Calculated properties

HSE06 on r²SCAN geometries run on a-InGaZnO4 (cooling rate 3 K/ps), O atom (neighbours Ga at 1.83 Å (which has 4 O), Zn at 1.94 Å (4 O), In at 2.14 Å (5 O); H at 2.25 Å; 2.25 Å from the defect) at interstitial H (charge 0; as H on metal; nearest metals Zn at 1.7 Å, Ga at 2.1 Å, Zn at 2.8 Å, Ga at 3.2 Å and In at 3.4 Å) (remark: a learned potential made the glass; this form is never the stable one in HSE06) finished: site-projected s spin magnetisation (PAW sphere) = 0.010 electrons, atomic p spin population (PAW sphere) = 0.120 electrons